First-principles data

| formula | space group | method | E<sub>form</sub> [eV/atom] |
|---|---|---|---|
| CaNi<sub>4</sub>SiP<sub>2</sub> | P4/mmm, no. 123 | PBEsol | -0.76 |
| TiVN | P4/mmm, no. 123 | PBEsol | -1.20 |